Simulation summary

Q: What does SOGGA give for a BiOS(100) slab (space group I4/mmm) (7.8 Å thick layer)?
A: The IP is 4.52 eV.

Task: estimate the PBEsol result for a strontium hexafluorogermanate(110) slab (space group Fm-3m) (5.9 Å thick layer).
Answer: IP 8.54 eV

Q: What does LDA give for a 2D sheet of AlAsSSi (space group P3m1) (3-layer stack) (remark: doubtful)?
A: The IP is 5.91 eV.

Q: What does r2SCAN+rVV10 give for a 2D sheet of ordered MoS0.5Te1.5 (space group Pmn21) (1 layer thick) (remark: doubtful)?
A: The IP is 4.91 eV.

Task: estimate the HISS result for a 2D sheet of Se6TeTi2.
Answer: IP 6.15 eV

Task: estimate the HISS+SOC result for the (010) surface of AgF2 (space group Pbcn) (5.3 Å film).
Answer: IP 8.44 eV

Task: estimate the TASK result for a Ba2HfS2Se2(100) slab (space group I4/mmm) (12.3 Å thick layer).
Answer: IP 4.36 eV

Task: estimate the r2SCAN result for the (100) surface of Cs4Cl3Br (space group I4/mmm) (3.5 Å film).
Answer: IP 5.70 eV

Task: estimate the HISS result for an Al2AsInP2(100) slab (space group I-4m2) (8.0 Å thick layer).
Answer: IP 6.14 eV

Task: estimate the PBEsol result for a barium chromate(001) slab (space group Cmcm) (15.9 Å thick layer).
Answer: IP 6.92 eV

Task: estimate the N12-SX result for a (001) film of Tl2ZrBr6 (about 12 Å thick (on the ordered crystal's own axes), with I for the outermost Br).
Answer: IP 6.77 eV

Task: estimate the PBEsol result for the (001) surface of LiCaSb (space group Pnma) (12.3 Å film).
Answer: IP 2.81 eV